First-principles data

Compound & Space group & Case & Method & Plasma energy of the free electrons [eV] \\
\hline
cubic intermetallic Cu7In & No. 225 & - & r2SCAN, from the optical spectrum & 8.00 \\
Ti2WSi2 & P4/mbm & - & r2SCAN, from the optical spectrum & 2.88 \\
rhombohedral Ti5CN4 & No. 166 & - & r2SCAN+rVV10, from the optical spectrum & 6.53 \\
Heusler SnTiCo2 & - & - & r2SCAN, from the optical spectrum & 2.95 \\
monoclinic dysprosium chromium carbide (Dy2Cr2C3) & No. 12 & - & r2SCAN, from the optical spectrum & 2.17 \\
orthorhombic Hf5Ge2Sb2 & No. 64 & - & r2SCAN, from the optical spectrum & 2.23 \\
orthorhombic titanium selenide (Ti2Se) & No. 58 & - & r2SCAN+rVV10, from the optical spectrum & 2.15 \\
monoclinic intermetallic TiTa2Nb2 & No. 12 & wavelength: 633, thickness: 10 & PBEsol, from the optical spectrum & 6.00 \\